{"compound": "orthorhombic LiTh2AlSi2", "space_group": "Imm2", "method": "DFT-r2SCAN", "E_form [eV per atom]": -0.61}
{"compound": "orthorhombic CaIn2Te4", "space_group": "Cccm", "system": "temperature: 300", "method": "Boltzmann equation in PET-MAD, on a structure that the potential relaxed and DFT didn't", "relative coherence contribution to the lattice thermal conductivity at 300 K (BTE, machine-learned potential) [%]": 20, "4ph share of the total scattering rate of heat-carrying phonons at 300 K (phonon BTE with an ML potential) [%]": 11, "phonon mean free path at which the normalized cumulative κL reaches 0.5 (BTE with an MLFF, T = 300 K) [nm]": 7.1}